Within r2SCAN, NaKPdH2 in I4mm, tetragonal is found to have an atomic volume of 18.1 Å^3/atom.
MgBeZn2Te4 in R3m, rhombohedral was studied in PET-OMAD-S (machine-learned potential), where its VRH shear modulus G equals 20.52 GPa, its isotropic Young's modulus in the Voigt–Reuss–Hill (VRH) scheme equals 53.62 GPa, its second-order elastic constant C11 equals 76.14 GPa, its second-order elastic constant C12 equals 30.57 GPa, its second-order elastic constant C13 equals 28.38 GPa and its second-order elastic constant C33 equals 90.15 GPa.